First-principles data

[anisotropic Eliashberg theory in r2SCAN] Sn2Se3 (tin sesquiselenide) (space group P-3m1): r2SCAN superconducting critical temperature from the anisotropic Eliashberg equations = 3.0 K
[r2SCAN+rVV10] Ga4SnSb2Te (space group I-42m): largest eigenvalue of κ_lat (r2SCAN, phonon BTE, T = 300 K) = 14.96 W m-1 K-1
[r2SCAN] SrCaLaBiO6 (space group Pc): magnetization M = 0.00 μB per atom
[r2SCAN] Ag2GaBSe4 (space group I-4): ε∞ (r2SCAN) = 7.95